Compound & Space group & System & Theory & Result \\
\hline
Pd10Au2In3Bi & Pmmm, #47 & - & TM & density of states within about 0.4 eV of the Fermi level 0.347 states/eV per atom \\
Au3AgIn3Sb2 & C2221 & - & BLYP & density of states within about 0.4 eV of the Fermi level 0.355 states/eV per atom \\
MnCo2Pd9 & P4/mmm & on the lattice of MnCo2Ni9 & r²SCAN & density of states within about 0.4 eV of the Fermi level 0.748 states/eV per atom; spin polarisation near the Fermi level -31.53 %; shear modulus (Hill average) 185.5 GPa; Young's modulus (Hill average) 507.4 GPa; elastic constant C11 761.7 GPa; elastic constant C12 594.0 GPa \\
ScCoBC & Pmc2_1, #26 & - & GGA-PBEsol & density of states within about 0.4 eV of the Fermi level 0.628 states/eV per atom; energy relative to the Pmm2 order -36.60 meV/atom \\
ScMnSn & Pnma, #62 & - & HSE & density of states within about 0.4 eV of the Fermi level 0.490 states/eV per atom; largest spin moment on one atom 4.114 μB \\
TiSn2Te6 & R-3, #148 & R-3-ordered, unlike-pair fraction 67% & MS-B86bl & density of states within about 0.4 eV of the Fermi level 0.658 states/eV per atom \\
ordered Cu5Al0.5In0.5 & P-62m, #189 & biaxially strained by -1% in the (0001) plane & r²SCAN & density of states within about 0.4 eV of the Fermi level 0.268 states/eV per atom; energy relative to the unstrained cell 2.402 meV/atom; mean in-plane stress, positive in tension -3.136 GPa \\
PdRh3Ni4As2P2 & Fmm2, #42 & - & GGA-PBEsol & density of states within about 0.4 eV of the Fermi level 0.357 states/eV per atom \\